Calculated properties

1. H8N2O8P2V [P4bm]: r²SCAN+U+rVV10 average N Bader charge -1.18 e, average H Bader charge 0.51 e, average V Bader charge 2.16 e, average P Bader charge 3.88 e, average O Bader charge -1.45 e